We ran r²SCAN on HSE06 geometries on a B dopant on a C site complexed with a Si antisite on the C site in 4H-SiC (4H polytype, charge 0, spin 1/2, on the quasi-cubic site of C and the quasi-cubic site of C, about C1 symmetry, nucleus: Si with 4 Si at 2.16 to 2.20 Å, part of the defect, 2.95 Å from the atom with the most spin) and found that its N↑ − N↓ in the atom's Voronoi cell is 0.174 electrons. When a Sn dopant on a Hf site complexed with an Y dopant on a Hf site in baddeleyite-type HfO2 (charge 0, spin 1/2, about C1 symmetry, nucleus: Sn with 6 O at 2.00 to 2.13 Å, part of the defect, 2.71 Å from the atom with the most spin) is calculated with HSE06 hybrid DFT, the N↑ − N↓ in the atom's Voronoi cell is -0.007 electrons, the s-orbital spin population in the atom's PAW sphere is -0.003 electrons, the p contribution to the site's PAW-sphere spin magnetisation is -0.005 electrons and the N_d↑ − N_d↓ in the atom's PAW sphere is -0.002 electrons. We ran r²SCAN on HSE06 geometries on Pt on Si's site next to S on Si's site in diamond cubic Si in Fd-3m (charge +1, spin 1/2, about C1 symmetry, nucleus: Si with 1 Pt at 2.33 Å and 3 Si at 2.34 to 2.41 Å, 2.33 Å from the atom with the most spin) and found that its N↑ − N↓ in the atom's Voronoi cell is 0.075 electrons. We ran HSE06 hybrid DFT on F on O's site next to La on Zr's site in HfZrO4 in Pc (polar orthorhombic phase, Hf and Zr in alternate (001) planes, charge +1, spin 1/2, on the O site with 2 Hf and 1 Zr at a mean 2.11 Å, about C1 symmetry, nucleus: Hf with 7 O at 2.02 to 2.27 Å, 4.02 Å from the atom with the most spin) (remark: a lower, rearranged state exists) and found that its N↑ − N↓ in the atom's Voronoi cell is 0.008 electrons, its p contribution to the site's PAW-sphere spin magnetisation is 0.003 electrons and its N_d↑ − N_d↓ in the atom's PAW sphere is 0.004 electrons.